First-principles data

Calculations on rhombohedral LaAuO2 [#166] with DFT (r2SCAN) yield an Au-site Vzz of -44.0 ×10²¹ V/m² and an electric field gradient asymmetry η at the gold nucleus of 0.00.
With DFT (r2SCAN), we obtain for tetragonal LaPtZnAl2 [#129] a Pt-site Vzz of 0.90 ×10²¹ V/m² and an electric field gradient asymmetry η at the platinum nucleus of 0.00.